Computed values

Calculations on a top Al atom (originally bonded to 3 F and 3 O) carrying 3 acac (the surface has 3 F fewer) on F-terminated α-Al2O3(0001) (10.2 F/nm²) (restructured surface, 1.37 nm² supercell) with r²SCAN+rVV10 (remark: a state may be metastable; crowded by its periodic images; the surface has many rebuilt forms, and lower ones may exist) yield a displacement of the Al atom toward the vacuum of 0.04 Å.